Simulation summary

| Compound | Space group | System | Functional | Mean outward shift of the defect site's first shell of neighbours [Å] | Largest shift of a host atom [Å] |
|---|---|---|---|---|---|
| Mo3 Se1 Te7 W1 | P3m1, trigonal | neutral Mo vacancy (site 1 of 3), 36-atom simulation cell | rVV10 | -0.055 | 0.067 |